DFT results

Formula, Case, Method, Remark, Result
reaction Rh(acac)(cod)* → Rh(cyclo[CH2CH2CHCHCH2CHCHCH])(acac)* + H* on Rh(211) precovered with 5.6 CH3 per nm², "1.78 nm² cell, acac: acetylacetonate, cod: 1,5-cyclooctadiene", r2SCAN+rVV10//rev-vdW-DF2, the same calculation in rev-vdW-DF2 missed its lab check on clean surfaces' barriers; the slab's lower magnetic state isn't used, transition-state energy relative to the adsorbed reactant 1.07 eV; transition-state energy relative to the gas-phase reactant -0.55 eV
α-cristobalite SiO2(101) with 4.9 single silanols per nm², "reaction O-H* + TiCp(OMe)3 → O-Ti(C5H5)(OMe)2* + MeOH (first ligand exchange), 1.63 nm² cell", transition-state theory on HSE06-D3(BJ)//r2SCAN+rVV10 with a ωB97M-V cluster correction, r2SCAN+rVV10 missed its lab check on barriers, log10 of the first-order rate constant in s⁻¹ for barrier crossing from the adsorbed state at 100 °C 4.5; log10 of the first-order rate constant in s⁻¹ for barrier crossing from the adsorbed state at 200 °C 6.0; log10 of the first-order rate constant in s⁻¹ for barrier crossing from the adsorbed state at 300 °C 6.9; log10 of the first-order rate constant in s⁻¹ for barrier crossing from the adsorbed state at 400 °C 7.6
AbbA BccB-to-AbbA CaaC sliding transition of a parallel GaSe-type InTe bilayer, "stacking sequence read from the bottom up, capital letters denote anions", LDA, not checked against measurements, 2D elastic tensor component C11 of one layer 48.5 N/m; 2D elastic tensor component C12 of one layer 13.1 N/m
O-vacancy defect near the interface of an amorphous ZrO₂ film on amorphous Al₂O₃, "in a-ZrO₂ 0.6 Å from interface 1, at a site bound to 3 Zr, Fermi energy at the a-ZrO₂ valence-band edge, against the isolated O₂ molecule", HISS, one site in one model; not converged with the cell's size; not checked against measurements, "formation energy, charge state +1 1.44 eV"
low-density non-crystalline InGaZnO₄ (mass density 5.53 g/cm³), "Ga atom (neighbours O at 1.83, 1.84, 1.86 and 1.91 Å; nearest metal In at 3.02 Å; 5.27 Å from the defect) at an O vacancy holding one H (charge 0; as H on metal; the missing O was bonded to 1 In and 2 Zn; nearest metals Zn at 1.5 Å, Zn at 2.2 Å, In at 2.3 Å, Ga at 3.0 Å and Zn at 3.4 Å)", HSE06 on r2SCAN geometries, not checked against measurements; a learned potential made the glass; it may ionize in a larger cell; this method's Ga and In couplings were 30 to 70% too small in two measured radicals; the isotropic part lacks core polarization; this form is never the stable one in HSE06, a_iso for ⁶⁹Ga 45.2 MHz; ⁶⁹Ga principal hyperfine coupling (smallest in magnitude) 43.0 MHz; intermediate-magnitude ⁶⁹Ga A-tensor principal component 43.0 MHz; principal ⁶⁹Ga hyperfine coupling constant of largest magnitude 49.6 MHz
β-Si3N4(0001) with 6.0 NH2 and 6.0 NH per nm², "C atom (in a molecule with no bond to the surface; bonded to 2 H, O and C) of intact adsorbed BuOH, coverage 0.67 per nm²", r2SCAN+rVV10, -, distance from C to its nearest bonded H neighbour 1.09 Å; C-H bond length (max) 1.10 Å; d_C-O 1.42 Å; r(C-C) 1.52 Å; height h above the top non-H atom of the adsorbate-free slab 3.2 Å
monoclinic HfO₂, "nearest-neighbor Ba_Hf–Sn_Hf pair, charge -1, spin 1/2, about C1 symmetry, nucleus: Hf with 8 O at 2.05 to 2.85 Å, 2.14 Å from the atom with the most spin", PBEsol on HSE06 geometries, -, atomic spin population (Voronoi partitioning) -0.006 electrons
isolated Pt adatom on a 1T-PtS₂ monolayer, -, r2SCAN+rVV10, this method missed its lab check on barriers, lowest hopping diffusion barrier 0.177 eV